Computed values

CoSi₂ in Fm3̄m, No. 225, neutral Co vacancy defect (VCo), reference state for the removed atom: pure Co
functional: PBEsol on rescaled r2SCAN geometries
remark: not checked against measurements
energy of formation: 2.30 eV